DFT results

PbCrF6 (R-3m), on the lattice of PbRhF6 by PBEsol -> magnetization M 0.25 μ_B/atom
Ga$_{4}$Sb$_{3}$N (No. 221) by BEEF-vdW -> atomic volume 22.3 Å^3/atom
Sc4ZrCd5 (P4/mmm) by PET-OMAD-S (machine-learned potential) -> atomic volume 21.1 Å^3/atom
Ga$_{5}$InP$_{2}$As$_{4}$ (No. 6), +1.2% biaxial strain in the (001) plane by PET-OMAD-S (machine-learned potential) -> atomic volume 23.1 Å^3/atom
TaLa$_{3}$S$_{7}$ (No. 63) by PBEsol -> ΔH$_{f}$ -1.81 eV atom⁻¹
Al$_{3}$AuNi$_{4}$ (No. 123) by BLYP -> mean density of states in a window of roughly ±0.2 eV centred on E$_{F}$ 0.527 states/eV per atom
SrHfS3 (R-3) by PBEsol -> median optical transition energy 5.154 eV, directionally averaged hole effective mass (harmonic mean) 0.582 m_0
Pd$_{2}$LaIn (No. 166) by LDA -> 589 nm reflectivity 44.87 %, refractive index at 589 nm 2.135, Im(ñ) at 589 nm 2.380, refractive index at 193 nm 1.387, Im(ñ) at 193 nm 1.579